Calculated properties

At the HSE06 level, stannite-type Cu2ZnSiS4 shows an electronic dielectric constant of 5.98, a refractive index of 2.45, an optical anisotropy Δn of 0.049, an electronic zero-frequency reflectivity R(0) of 0.176 and an αe of 21.3 Å³ per formula unit.